La(SeO<sub>3</sub>)F (P2<sub>1</sub>/c, #14) was studied in DFT-r2SCAN, where its elastic constant (C46) equals -7.6 GPa.

Y<sub>3</sub>P<sub>2</sub> (Pnma, #62) was studied in DFT-r2SCAN, where its nearest neighbours (Y–P) equals 2.78 Å.

CaLaPt<sub>4</sub>In<sub>2</sub> (P-6m2, #187) was studied in DFT-r2SCAN, where its bulk modulus equals 102 GPa.

Within r2SCAN+rVV10, TbPuPBr2 (P3m1) is found to have an absorption of a small sphere in water (400 to 700 nm) of 11 μm²/μm³ and an absorption of a small sphere in water (700 to 1350 nm) of 12 μm²/μm³.